Computed values

| formula | space group | case | theory | remark | result |
|---|---|---|---|---|---|
| CoAgCu2Al6 | P3m1 | - | PET-OMat-S (machine-learned potential) | - | ΔH_f -0.24 eV atom⁻¹ |
| Sc3GaAl2N6 | Cm | - | GGA-PBEsol | - | hole conductivity effective mass (directional harmonic mean) 0.568 m_e |
| B2 CuTi | Pm-3m | - | LDA | without LO-TO splitting | top zone-centre optical mode 211 cm⁻¹ |
| Ti6Al2O | No. 225 | - | LDA | doubtful: it includes the strain energy of another functional's geometry | ΔH_f -0.94 eV atom⁻¹ |
| TaRhAu | No. 107 | - | HSE | - | calculated E_g 0.00 eV |
| TiAl4 | I4/m | - | HSE | - | volume 16.0 Å3/atom |
| Sr3Fe2O4I2 | No. 139 | - | PET-OMat-S (machine-learned potential) | without LO-TO splitting | top zone-centre optical mode 465 cm⁻¹ |
| Pd6AuAg | No. 123 | at the lattice parameters of Pd6AuCu | PET-MAD-S 1.6 (machine-learned potential) | - | B_0 187 GPa |
| FeRhPdMn | I-4m2 | at 9 GPa | PBEsol+DMFT | - | largest paramagnetic-state d-shell local moment at long times 3.455 Bohr magnetons; largest unscreened (instantaneous) d-shell local moment 3.650 Bohr magnetons |
| Sn6Ge5Pb | No. 156 | - | GGA-PBEsol | - | ΔH_f 0.14 eV atom⁻¹ |
| Rh2Ni | No. 164 | - | vdW-DF2 | - | density of states within about 0.2 eV of the Fermi energy 1.669 states/eV per atom; avg. Fermi velocity v_F 3.356 10⁵ m/s; spin polarization near the Fermi level -10.54 %; maximum site-projected spin moment 0.286 Bohr magnetons |
| ScIrFeB2 | I-4m2 | - | HSE | - | volume 11.5 Å3/atom |